3 H added to a Ga vacancy near the interface of a-Al₂O₃ deposited on a-InGa₃Zn₂O₈, z = 2.2 Å into amorphous InGa₃Zn₂O₈, with z = 0 at interface 1; hybrid DFT (HSE06) (remark: one site in one model; the defect moves or rebonds away from this site; not checked against measurements); binding energy against dissociation into 3 free H atoms (positive = bound), at EF = EC of amorphous InGa₃Zn₂O₈: 9.73 eV
3 H added to a Ga vacancy near the interface of a-HfO₂ deposited on a-InGa₃Zn₂O₈, z = 3.0 Å into amorphous InGa₃Zn₂O₈, with z = 0 at interface 1; HISS (remark: one site in one model; the defect moves or rebonds away from this site; includes a wider rearrangement of the stack; an unsure charge correction; not checked against measurements); −ΔE for the capture of 3 free H atoms, with q = +2 before and after capture: 13.11 eV